DFT results

DFT-r2SCAN gives wurtz-stannite Cu<sub>2</sub>MgSiS<sub>4</sub> a distance to the next valence band of 0.10 eV.